Calculated properties

When In$_{3}$Al$_{5}$N$_{6}$P$_{2}$ (#156) is calculated with DFT-r2SCAN, the density of states within about 0.4 eV of the Fermi level is 0.053 states/eV per atom.
When the $\mathrm{Sb_{Ga}}$ defect in MAX-phase Ti$_{2}$GaC (1 in 8) is calculated with r²SCAN+rVV10, the density of states within about 0.4 eV of the Fermi level is 0.333 states/eV per atom.
We ran r²SCAN+SOC on the neutral $\mathrm{Sb_{Cu}}$ defect in Ni$_{8}$CuSn$_{2}$Sb (#8) (48-atom cell) and found that its density of states within about 0.4 eV of the Fermi level is 0.700 states/eV per atom.
We ran HISS on YbCuAl$_{2}$ (#12) and found that its density of states within about 0.4 eV of the Fermi level is 0.320 states/eV per atom.
When the $\mathrm{Cu_{Fe}}$ defect in NbFe$_{2}$ (#227) (1 in 16) is calculated with DFT-HSE06, the density of states within about 0.4 eV of the Fermi level is 0.696 states/eV per atom, the spin polarisation near the Fermi level is 31.85 % and the largest spin moment on one atom is 2.890 μB.
When the neutral $\mathrm{Sn_{Se}}$ defect in Sc$_{4}$SnC$_{2}$Se (#187) (32-atom cell) is calculated with DFT-HSE06, the density of states within about 0.4 eV of the Fermi level is 0.223 states/eV per atom.
When TiAlNb$_{2}$C$_{4}$ (#2) is calculated with LDA (VWN), the density of states within about 0.4 eV of the Fermi level is 0.229 states/eV per atom.
We ran DFT-PBEsol on a neutral Sc-on-Pd antisite in ScPd2Pb (Fm-3m) (32-atom cell) and found that its density of states within about 0.4 eV of the Fermi level is 0.510 states/eV per atom.
When the $\mathrm{Br_{S}}$ defect in WSTe (#216) (1 in 16) is calculated with r²SCAN+D3(BJ)-ATM (remark: doubtful: the cells may differ in a second way, such as a distortion that only some of them made, so their differences needn't come from the stated change), the density of states within about 0.4 eV of the Fermi level is 0.607 states/eV per atom.
We ran AM05 on the $\mathrm{Sn_{Al}}$ defect (site 1 of 3) in La$_{2}$PdCu$_{3}$Al$_{4}$ (#115) (1 in 16) and found that its density of states within about 0.4 eV of the Fermi level is 0.650 states/eV per atom.
When the $\mathrm{Cd_{In}}$ defect in Ag$_{3}$In (#12) (1 in 8) is calculated with r²SCAN+SOC, the density of states within about 0.4 eV of the Fermi level is 0.296 states/eV per atom.
We ran r²SCAN+SOC on Ge substituting for As in Sn2AsTe (R3m) (1 in 7) and found that its density of states within about 0.4 eV of the Fermi level is 0.419 states/eV per atom.
We ran OFR2 on the $\mathrm{Pt_{Fe}}$ defect (site 2 of 4) in MnFe$_{4}$PdNi$_{4}$ (#99) (12.5% Pt) and found that its density of states within about 0.4 eV of the Fermi level is 0.733 states/eV per atom, its spin polarisation near the Fermi level is -45.35 %, its net spin moment of the cell is 33 μB and its largest spin moment on one atom is 3.589 μB.
We ran DFT-r2SCAN on the neutral $\mathrm{V_{Nb}}$ defect (14-fold site) in Nb$_{5}$B$_{2}$As (#69) (32-atom cell) and found that its density of states within about 0.4 eV of the Fermi level is 0.400 states/eV per atom.
When the $\mathrm{Cl_{O}}$ defect (site 3 of 3) in KBa$_{3}$Nb$_{4}$O$_{12}$ (#123) (1 in 24) is calculated with rev-vdW-DF2, the density of states within about 0.4 eV of the Fermi level is 0.251 states/eV per atom.
We ran DFT-HSE06 on a neutral Sc vacancy in Sc3RuRh2Ga3 (P-62m) (27-atom cell) and found that its density of states within about 0.4 eV of the Fermi level is 0.513 states/eV per atom.
We ran DFT-PBEsol on the neutral $\mathrm{F_{i}}$ defect in Ga$_{3}$Al$_{3}$N$_{5}$As (#156) (48-atom cell) and found that its density of states within about 0.4 eV of the Fermi level is 0.111 states/eV per atom.
We ran r²SCAN+SOC on the neutral $\mathrm{V_{Pt}}$ defect (13-fold site) in Ba$_{3}$Pt$_{7}$B$_{2}$ (#12) (36-atom cell) and found that its density of states within about 0.4 eV of the Fermi level is 0.294 states/eV per atom.
We ran AM05 on TiIrCuAl (#216) and found that its density of states within about 0.4 eV of the Fermi level is 0.658 states/eV per atom.
We ran DFT-HSE06 on the $\mathrm{Cu_{Ni}}$ defect in RuCoNi$_{2}$Si$_{8}$ (#69) (1 in 4) and found that its density of states within about 0.4 eV of the Fermi level is 0.196 states/eV per atom.
We ran HSE03 on a neutral Zn vacancy in Pt5ZnAl2 (Cmmm) (32-atom cell) and found that its density of states within about 0.4 eV of the Fermi level is 0.275 states/eV per atom.
We ran MS-PBEl on the $\mathrm{Ti_{Ta}}$ defect in Ta$_{2}$Si (#140) (1 in 16) and found that its density of states within about 0.4 eV of the Fermi level is 0.578 states/eV per atom.
When the $\mathrm{K_{Sr}}$ defect in Ba$_{2}$SrTaO$_{6}$ (#14) (1 in 4) is calculated with HSE12, the density of states within about 0.4 eV of the Fermi level is 0.376 states/eV per atom.
When CoPt$_{2}$ (#141) is calculated with DFT-r2SCAN, the density of states within about 0.4 eV of the Fermi level is 0.791 states/eV per atom, the spin polarisation near the Fermi level is -40.10 % and the largest spin moment on one atom is 2.281 μB.